First-principles data

Ti3Pt4Bi4 (I-42m), (100) in-plane biaxial strain of -1%; DFT-PBEsol; energy difference ΔE with respect to the unstrained lattice: 1.861 meV atom⁻¹; average in-plane stress (tensile positive): -1.264 GPa
Ta7Co6 mu phase, (0001) in-plane biaxial strain of -1%; SevenNet-l3i5 (machine-learned potential); energy difference ΔE with respect to the unstrained lattice: 2.857 meV atom⁻¹; average in-plane stress (tensile positive): -3.197 GPa
FeCoNi2 (Pmm2), strained +0.75% in shear between [001] and [100]; EAM (force field); energy difference ΔE with respect to the unstrained lattice: 0.223 meV atom⁻¹; τ_shear: 0.827 GPa
Sc6As4TeS (C2/m), +2% axial strain in the [001] direction; PET-MAD-S 1.6 (machine-learned potential); energy difference ΔE with respect to the unstrained lattice: 3.230 meV atom⁻¹; axial stress under uniaxial loading (tensile positive): 2.464 GPa
Cd4SeTeS2 (Amm2), (100) in-plane biaxial strain of -1.6%; DFT (LDA); energy difference ΔE with respect to the unstrained lattice: 3.671 meV atom⁻¹; average in-plane stress (tensile positive): -1.343 GPa
SiGe7 (P-4m2), +1.5% axial strain in the [001] direction; rSCAN; energy difference ΔE with respect to the unstrained lattice: 1.756 meV atom⁻¹; axial stress under uniaxial loading (tensile positive): 1.635 GPa
RbLi2BrCl2 (Immm), -1.6% uniaxial strain along [010]; DFT-r2SCAN; energy difference ΔE with respect to the unstrained lattice: 0.474 meV atom⁻¹; axial stress under uniaxial loading (tensile positive): -0.387 GPa
BaMgCu2P2 (P-3m1), -3% biaxial strain in the (10-10) plane; SevenNet-0 (machine-learned potential); energy difference ΔE with respect to the unstrained lattice: 9.113 meV atom⁻¹; average in-plane stress (tensile positive): -2.428 GPa
alpha-NbPt3, (001) in-plane biaxial strain of +0.5%; PET-OMAD-S (machine-learned potential); energy difference ΔE with respect to the unstrained lattice: 0.995 meV atom⁻¹; average in-plane stress (tensile positive): 2.058 GPa
SiO2 (Cc), (001) in-plane biaxial strain of +0.75%; DFT-r2SCAN; energy difference ΔE with respect to the unstrained lattice: 0.078 meV atom⁻¹; average in-plane stress (tensile positive): 0.452 GPa
Ru9Ni (P-6m2), (0001) in-plane biaxial strain of -3.6%; DFT-r2SCAN; energy difference ΔE with respect to the unstrained lattice: 84.42 meV atom⁻¹; average in-plane stress (tensile positive): -29.97 GPa
rutile MgF2 (P42/mnm), -1% biaxial strain in the (001) plane; DFT-r2SCAN; energy difference ΔE with respect to the unstrained lattice: 1.799 meV atom⁻¹; average in-plane stress (tensile positive): -2.137 GPa
Hg3Zn3Se4Te2 (P3m1), (0001) in-plane biaxial strain of +2%; Stillinger-Weber (force field); energy difference ΔE with respect to the unstrained lattice: 6.099 meV atom⁻¹; average in-plane stress (tensile positive): 1.776 GPa
Y4CoNi3Sn2 (Cm), (010) in-plane biaxial strain of -1.5%; PET-MAD-S 1.6 (machine-learned potential); energy difference ΔE with respect to the unstrained lattice: 3.131 meV atom⁻¹; average in-plane stress (tensile positive): -1.610 GPa
Mn2CoSi3 (Cmmm), +3% uniaxial strain along [100]; CHGNet 0.3.0 (machine-learned potential); energy difference ΔE with respect to the unstrained lattice: 2.207 meV atom⁻¹; axial stress under uniaxial loading (tensile positive): 1.877 GPa
RbKBrI (P4/mmm), (110) in-plane biaxial strain of +1.6%; DFT-PBEsol; energy difference ΔE with respect to the unstrained lattice: 1.973 meV atom⁻¹; average in-plane stress (tensile positive): 0.470 GPa
Ti4W5 (P-3m1), (10-10) in-plane biaxial strain of +2%; PET-OMAD-S (machine-learned potential); energy difference ΔE with respect to the unstrained lattice: 7.077 meV atom⁻¹; average in-plane stress (tensile positive): 3.678 GPa
Ag3Cl5 (C2/m), +2% axial strain in the [010] direction; PET-OMat-S (machine-learned potential); energy difference ΔE with respect to the unstrained lattice: 0.207 meV atom⁻¹; axial stress under uniaxial loading (tensile positive): 0.130 GPa
NaBaTiBiO6 (F-43m), ε_biax = +1% in the (001) plane, all other strains zero; SevenNet-0+D3(BJ) (machine-learned potential); energy difference ΔE with respect to the unstrained lattice: 2.684 meV atom⁻¹; average in-plane stress (tensile positive): 3.068 GPa
cubic SrSnO3 (Pm-3m), +3% biaxial strain in the (111) plane; rigid-ion Morse (force field); energy difference ΔE with respect to the unstrained lattice: 21.49 meV atom⁻¹; average in-plane stress (tensile positive): 8.197 GPa
ScOI (C2/m), (100) in-plane biaxial strain of -1%; PET-MAD-S 1.6+D3(BJ) (machine-learned potential); energy difference ΔE with respect to the unstrained lattice: 2.272 meV atom⁻¹; average in-plane stress (tensile positive): -1.651 GPa
Cu2ZnGeTe4 (I-4), +1.5% axial strain in the [001] direction; DFT-PBEsol; energy difference ΔE with respect to the unstrained lattice: 0.713 meV atom⁻¹; axial stress under uniaxial loading (tensile positive): 0.676 GPa
N-Nb2O5, (001) in-plane biaxial strain of -1.2%; DFT-PBEsol; energy difference ΔE with respect to the unstrained lattice: 5.095 meV atom⁻¹; average in-plane stress (tensile positive): -4.819 GPa
Hf2S3Te (C2/m), +2% uniaxial strain along [010]; r²SCAN+D3(BJ); energy difference ΔE with respect to the unstrained lattice: 3.454 meV atom⁻¹; axial stress under uniaxial loading (tensile positive): 2.347 GPa
AgCuCoSn (Pmmm), +4.5% shear strain between [010] and [100]; PET-OMAD-S (machine-learned potential); energy difference ΔE with respect to the unstrained lattice: 7.727 meV atom⁻¹; τ_shear: 3.856 GPa
C8H8O2Te2 (P-1), +0.5% biaxial strain in the (001) plane; r²SCAN+D3(BJ)-ATM; energy difference ΔE with respect to the unstrained lattice: 0.041 meV atom⁻¹; average in-plane stress (tensile positive): 0.110 GPa
MgCdGe (F-43m), +2.25% uniaxial strain along [111], other dimensions held; DFT (LDA); energy difference ΔE with respect to the unstrained lattice: 2.616 meV atom⁻¹; axial stress under uniaxial loading (tensile positive): 1.695 GPa
Hg3BiI3 (Pm), -4.5% [010] uniaxial strain, lateral dimensions fixed; WC; energy difference ΔE with respect to the unstrained lattice: 8.557 meV atom⁻¹; axial stress under uniaxial loading (tensile positive): -1.480 GPa
Ni3CuAl2 (P3m1), (11-20) in-plane biaxial strain of -2.4%; MACE-MPA-0 (machine-learned potential); energy difference ΔE with respect to the unstrained lattice: 11.78 meV atom⁻¹; average in-plane stress (tensile positive): -6.481 GPa
InGa4AlN6 (P3), -1% axial strain in the [0001] direction; DFT (LDA); energy difference ΔE with respect to the unstrained lattice: 1.181 meV atom⁻¹; axial stress under uniaxial loading (tensile positive): -3.124 GPa
In2Ga4Te5Se (Cm), ε_biax = +3% in the (010) plane, all other strains zero; rev-vdW-DF2; energy difference ΔE with respect to the unstrained lattice: 7.794 meV atom⁻¹; average in-plane stress (tensile positive): 1.285 GPa
Ba2Cu4Sn3Bi (P-4m2), (100) in-plane biaxial strain of +1%; DFT-HSE06; energy difference ΔE with respect to the unstrained lattice: 1.484 meV atom⁻¹; average in-plane stress (tensile positive): 0.946 GPa